Calculated properties

Formula	Case	Functional	Remark	Result
bare Ir(111)	band of the Ir-F stretch of F bonded to Ir and Mo (2 modes per cell) at the reacting site after the step MoF6 → MoF5* + F*, 1.0 nm² cell	r²SCAN+rVV10	such values missed their lab check in r2SCAN+rVV10; the product may have lower forms	harmonic wavenumber of the lowest mode in the band 412 cm-1; highest harmonic frequency in the band 427 cm-1
bare copper (100) substrate	band of the antisymmetric C-H stretch of CH3 bonded to N (2 modes per cell) at the reacting site after the step SiMe3(NMe2) → SiMe3* + NMe2*, 1.0 nm² cell	r²SCAN+rVV10	such values missed their lab check in r2SCAN+rVV10; the product may have lower forms	harmonic wavenumber of the lowest mode in the band 2985 cm-1; highest harmonic frequency in the band 2995 cm-1
α-cristobalite SiO2(101) with 4.9 NH2 per nm²	band of the Si-N stretch of NH2 bonded to Si (3 modes per cell) at the reacting site before the step N-H* + Hf(NEtMe)4 → N-Hf(NEtMe)3* + HNEtMe, 1.6 nm² cell	r²SCAN+rVV10	such values missed their lab check in r2SCAN+rVV10; one of several forms of this termination	harmonic wavenumber of the lowest mode in the band 873 cm-1; highest harmonic frequency in the band 897 cm-1; vibrational wavenumber (harmonic, probing field normal to the surface) 897 cm-1; harmonic frequency ω as probed by a surface-parallel IR field 873 cm-1
TiN(111), with a full layer of F in the places of the next N	band of the symmetric Ti-F stretch of F bonded to three Ti (mixed with the motion of the slab's own bonds; the lower in wavenumber of 2 such; 11 modes per cell), 0.9 nm² cell	r²SCAN+rVV10	such values missed their lab check in r2SCAN+rVV10; an idealized termination; less sure, as it couples to atoms that were held	harmonic wavenumber of the lowest mode in the band 400 cm-1; highest harmonic frequency in the band 450 cm-1
Si(100)-(2×1), with one OH and one H on each dimer, and every OH on the same side of the row	band of the Si-O stretch of OH bonded to Si (3 modes per cell) at the reacting site before the step O-H* + HfCl4 → O-HfCl3* + HCl, 1.2 nm² cell	r²SCAN+rVV10	-	harmonic wavenumber of the lowest mode in the band 801 cm-1; highest harmonic frequency in the band 821 cm-1
β-Si3N4(0001) with NH2 and NH coverages of 6.0 and 6.0 nm⁻²	band of the umbrella of CH3 bonded to N (2 modes per cell) at the reacting site after the step N-Hf(NH2)(NMe2)2* + NH3 → N-Hf(NH2)2(NMe2)* + HNMe2 (earlier: Hf(NMe2)4 binds at N-H and loses NMe2 as HNMe2, then NH3 replaces the grafted group's NMe2 with NH2, releasing HNMe2), 1.5 nm² cell	r²SCAN+rVV10	such values missed their lab check in r2SCAN+rVV10; the product may have lower forms	harmonic wavenumber of the lowest mode in the band 1422 cm-1; highest harmonic frequency in the band 1448 cm-1
otherwise hydrogen-terminated 4H-SiC(11-20) surface	band of the bend of SiH bonded to three C (6 modes per cell) beside the reacting site before the step SiH4(g) → SiH3* + H* (at two bonded surface atoms (bare Si and bare C)), 1.1 nm² cell	r²SCAN+rVV10	less sure, as it couples to atoms that were held	harmonic wavenumber of the lowest mode in the band 771 cm-1; highest harmonic frequency in the band 843 cm-1; vibrational wavenumber (harmonic, probing field normal to the surface) 787 cm-1; harmonic frequency ω as probed by a surface-parallel IR field 803 cm-1
bare Mo(110)	band of the antisymmetric deformation of CH3 bonded to three Mo (2 modes per cell) at the reacting site before the step Me* + H* → CH4 (earlier: CH4 dissociates at a bond to H), 1.1 nm² cell	r²SCAN+rVV10	such values missed their lab check in r2SCAN+rVV10	harmonic wavenumber of the lowest mode in the band 1305 cm-1; highest harmonic frequency in the band 1340 cm-1
bare ruthenium (0001) substrate	band of the bend of CH bonded to two C, Pt and Ru (mixed with the C-C stretch of CH bonded to two C, Pt and Ru; the 2nd highest in wavenumber of 8 such; 2 modes per cell) at the reacting site after the step Pt(MeCp)Me3 → C9H15Pt* + H* (Pt(MeCp)Me3 dissociates at a C-H bond of the ring's methyl), 1.0 nm² cell	r²SCAN+rVV10	such values missed their lab check in r2SCAN+rVV10; the product may have lower forms	harmonic wavenumber of the lowest mode in the band 1316 cm-1; highest harmonic frequency in the band 1321 cm-1
hydroxylated MgO(111) with 13.1 bridging OH groups per nm²	band of the O-H stretch of weakly hydrogen-bonded OH bonded to three Mg (2 modes per cell) at the reacting site after the step O-H* + Hf(NMe2)4 → O-Hf(NMe2)3* + HNMe2, 0.9 nm² cell	r²SCAN+rVV10	such values missed their lab check in r2SCAN+rVV10; the product may have lower forms	harmonic wavenumber of the lowest mode in the band 3888 cm-1; highest harmonic frequency in the band 3895 cm-1
amorphous InGaZnO4 with 6.9 OH per nm²	band of the bend of CH bonded to two C and O (mixed with the umbrella of CH3 bonded to C; 2 modes per cell) at the reacting site before the step O-AlMe(OiPr)* + H2O → O-Al(OH)(OiPr)* + CH4 (earlier: AlMe2(OiPr) monomer binds at O-H and loses Me as CH4), 1.2 nm² cell	r²SCAN+rVV10	such values missed their lab check in r2SCAN+rVV10; one small patch, and a learned potential made the glass	harmonic wavenumber of the lowest mode in the band 1357 cm-1; highest harmonic frequency in the band 1375 cm-1
AlN(0001) slab with its topmost Al atoms present as 75% Al–NH2 and 25% Al–NH3	band of the wag of NH2 bonded to Al (mixed with the torsion of NH2 bonded to Al; the 3rd highest in wavenumber of 4 such; 3 modes per cell), 1.0 nm² cell	r²SCAN+rVV10	the slab has an unscreened polarization field	harmonic wavenumber of the lowest mode in the band 603 cm-1; highest harmonic frequency in the band 630 cm-1
surface-hydroxylated α-Al2O3(0001) with bridge-bonded OH at an areal density of 15.3 nm⁻²	band of the Hf-O stretch of O bonded to C and Hf (mixed with the motion of the slab's own bonds; skeletal bend at Al bonded to six O; 2 modes per cell) at the reacting site after the step O-H* + Hf(OMe)4 → O-Hf(OMe)3* + MeOH, 1.4 nm² cell	r²SCAN+rVV10	such values missed their lab check in r2SCAN+rVV10; the product may have lower forms; less sure, as it couples to atoms that were held	harmonic wavenumber of the lowest mode in the band 421 cm-1; highest harmonic frequency in the band 451 cm-1
clean h-La2O3(0001) surface	band of the rock of CH3 bonded to Si (the higher in wavenumber of 2 such; 2 modes per cell) at the reacting site after the step SiMe3(NMe2) → SiMe3* + NMe2*, 1.2 nm² cell	r²SCAN+rVV10	such values missed their lab check in r2SCAN+rVV10; the product may have lower forms	harmonic wavenumber of the lowest mode in the band 847 cm-1; highest harmonic frequency in the band 852 cm-1
ZrO2(-111) (monoclinic, clean surface)	band of the umbrella of CH3 bonded to Si (3 modes per cell) at the reacting site after the step SiMe3(NMe2) → SiMe3* + NMe2*, 1.3 nm² cell	r²SCAN+rVV10	such values missed their lab check in r2SCAN+rVV10; the product may have lower forms	harmonic wavenumber of the lowest mode in the band 1255 cm-1; highest harmonic frequency in the band 1268 cm-1; vibrational wavenumber (harmonic, probing field normal to the surface) 1268 cm-1; harmonic frequency ω as probed by a surface-parallel IR field 1257 cm-1